Simulation summary

formula	space group	case	theory	result
FeMgF₄	#15	oxygen incorporated on the fluorine sublattice (O_F) (next to 1 Fe and 2 Mg), 1 of 16 replaced	DFT (r2SCAN)	lattice constant a 6.828 Å; lattice constant b 10.68 Å; lattice constant c 4.917 Å; mean distance from the doped site to its 3 nearest neighbours 2.006 Å; change in volume per atom -2.215 %
hexagonal Ga2S3	P61	I substituting for S (site 3 of 3), 1 in 18	DFT (r2SCAN)	lattice constant a 6.559 Å; lattice constant c 18.41 Å; mean distance from the doped site to its 2 nearest neighbours 2.671 Å; change in volume per atom 4.217 %
iron tetraboride	#194	aluminum incorporated on the boron sublattice (Al_B) (7-fold site), 1 of 32 replaced	DFT (PBEsol)	lattice constant a 2.892 Å; lattice constant c 10.04 Å; mean distance from the doped site to its 7 nearest neighbours 2.113 Å; change in volume per atom 3.680 %
LiO2	P21/c	-	DFT (PBEsol)	lattice constant a 4.584 Å; lattice constant b 4.753 Å; lattice constant c 6.444 Å
ZnHgBe₂Se₄	#8	-	DFT (r2SCAN)	lattice constant a 13.15 Å; lattice constant b 3.893 Å; lattice constant c 6.785 Å; β of the conventional cell 99.74 °
AgCu2TiS4	I-42m	Sb substituting for S, 1 in 16	DFT (r2SCAN)	lattice constant a 5.459 Å; lattice constant c 10.68 Å; mean distance from the doped site to its 4 nearest neighbours 2.685 Å; change in volume per atom 0.901 %
Al₂InTi₃	#123	-	DFT (r2SCAN)	lattice constant a 2.883 Å; lattice constant c 12.28 Å
Ni₃RhSi₂	#26	-	DFT (r2SCAN)	lattice constant a 3.594 Å; lattice constant b 6.894 Å; lattice constant c 5.556 Å; density 8.086 g/cm³; mean distance to the nearest neighbour 2.280 Å; shortest distance between two atoms 2.188 Å
D019 SnTi₃	#194	magnesium incorporated on the tin sublattice (Mg_Sn), 1 of 6 replaced	DFT (r2SCAN)	lattice constant a 5.892 Å; lattice constant c 4.747 Å; mean distance from the doped site to its 12 nearest neighbours 2.934 Å; change in volume per atom 0.069 %
SnIn₂CdO₆	#146	silicon incorporated on the indium sublattice (Si_In) (site 1 of 2), 1 of 6 replaced	DFT (r2SCAN)	lattice constant a 5.430 Å; lattice constant c 14.71 Å; mean distance from the doped site to its 6 nearest neighbours 1.871 Å; change in volume per atom -2.530 %
AlIrRuZr	#216	-	DFT (r2SCAN)	lattice constant a 6.284 Å
Ga₅Zn₂Ti₅	#12	-	DFT (r2SCAN)	lattice constant a 13.65 Å; lattice constant b 4.082 Å; lattice constant c 8.510 Å; β of the conventional cell 128.1 °
Au₂SeCl₂	#2	-	r2SCAN+D3(BJ)	lattice constant a 3.664 Å; lattice constant b 7.231 Å; lattice constant c 9.149 Å
ZrHfS₂Se₂	-	phosphorus incorporated on the selenium sublattice (P_Se) (site 1 of 4) in a sheet, 1 of 12 replaced	DFT (r2SCAN)	lattice constant a 3.719 Å; lattice constant b 12.86 Å; height between the outermost atoms 3.246 Å; mean distance from the doped site to its 3 nearest neighbours 2.546 Å; change in area per atom -0.819 %
MoMgN₂	#194	silicon incorporated on the magnesium sublattice (Si_Mg), 1 of 8 replaced	DFT (r2SCAN)	lattice constant a 2.908 Å; lattice constant c 10.47 Å; mean distance from the doped site to its 6 nearest neighbours 1.989 Å; change in volume per atom -0.567 %
Pt₃Te₈	#148	-	DFT (r2SCAN)	lattice constant a 9.473 Å; lattice constant c 11.08 Å; density 9.293 g/cm³; mean distance to the nearest neighbour 2.706 Å; shortest distance between two atoms 2.697 Å